Pa₂GeO₆ [P1̄] by r²SCAN+rVV10 => V/N 14 Å³ per atom
CsWS₃ [C2/m] by HSE => computed VBM–CBM gap 2.1 eV
Hf₂Pt₂AlSb [I4̄2d] by r²SCAN => ΔH_f -1.1 eV/atom
RbZnHTe [P21/m] by r²SCAN => V/N 31 Å³ per atom